DFT results

We ran PBEsol on the point defect Cl_F (2-fold site) in PdAgF4 in #15 (1 of 16 replaced) (remark: doubtful: it relaxed to a cell whose proportions differ from the given one's by over 8%) and found that its density of states within about 0.4 eV of the Fermi level is 0.410 states/eV per atom.
When Fe substituting for Ir in BaIr2In9 in P6/mmm (1 in 4) is calculated with HSE06, the density of states within about 0.4 eV of the Fermi level is 0.194 states/eV per atom.
We ran SG4 on a neutral Au-on-Zr antisite (11-fold site) in Zr6AuBi2 in P31m (27-atom cell) and found that its density of states within about 0.4 eV of the Fermi level is 0.828 states/eV per atom.
When a neutral Y vacancy in Y2ZrZn3 in P-3m1 (36-atom cell) is calculated with PBEsol, the density of states within about 0.4 eV of the Fermi level is 0.956 states/eV per atom.
When the point defect Mn_Hf in Hf2NiAl3 in #166 (1 of 8 replaced) is calculated with PBEsol, the density of states within about 0.4 eV of the Fermi level is 0.766 states/eV per atom and the spin polarisation near the Fermi level is -7.17 %.
When MgV2Ga4 in #139 is calculated with HSE06, the density of states within about 0.4 eV of the Fermi level is 0.340 states/eV per atom.
When Pt5Cu4 in #1 is calculated with WC, the density of states within about 0.4 eV of the Fermi level is 0.819 states/eV per atom.
We ran HSE06 on the point defect Ca_Ag in AgAuTe in #12 (1 of 8 replaced) and found that its density of states within about 0.4 eV of the Fermi level is 0.079 states/eV per atom.
We ran r²SCAN+D3(BJ)-ATM on the neutral point defect Vac_B (3-fold site) in HfNb2B4 in #71 (35-atom host supercell) and found that its density of states within about 0.4 eV of the Fermi level is 0.214 states/eV per atom.
When the point defect C_N in La6In2N in #225 (1 of 4 replaced) is calculated with LDA, the density of states within about 0.4 eV of the Fermi level is 0.967 states/eV per atom.
When the point defect Al_Zn in PtAu2Zn in #99 (with 12.5% aluminum) is calculated with HSE06, the density of states within about 0.4 eV of the Fermi level is 0.251 states/eV per atom.
When CoAsS in #31 is calculated with HISS, the density of states within about 0.4 eV of the Fermi level is 0.002 states/eV per atom.
When the point defect Zn_Co in CrMn2Co in #225 (1 of 8 replaced) is calculated with PBEsol (remark: doubtful), the density of states within about 0.4 eV of the Fermi level is 0.641 states/eV per atom, the spin polarisation near the Fermi level is 16.36 %, the net spin moment of the cell is 36.25 μB and the largest spin moment on one atom is 2.358 μB.
We ran r²SCAN+SOC on the neutral point defect Vac_Pt (site 2 of 4) in NbPt9Zn2 in #123 (24-atom host supercell) and found that its density of states within about 0.4 eV of the Fermi level is 0.609 states/eV per atom.
We ran PBEsol on MoInO4 in #15 and found that its density of states within about 0.4 eV of the Fermi level is 0.397 states/eV per atom.
We ran SOGGA11 on the point defect Al_Ge in Ta2Ge in #62 (1 of 8 replaced) and found that its density of states within about 0.4 eV of the Fermi level is 0.348 states/eV per atom.